DFT results

Compound	Symmetry	Method	Band gap at 300 K, with r2SCAN's phonons [eV]
BaYCuSe<sub>3</sub>	Cmcm, no. 63	HSE06's gap, shifted by Allen-Heine-Cardona theory (r²SCAN) and a learned potential's expansion (of a structure that only it relaxed)	1.69
Ba<sub>3</sub>PO<sub>2</sub>N<sub>2</sub>H	C2/c, no. 15	HSE06's gap, shifted by Allen-Heine-Cardona theory (r²SCAN) and a learned potential's expansion (of a structure that only it relaxed)	3.06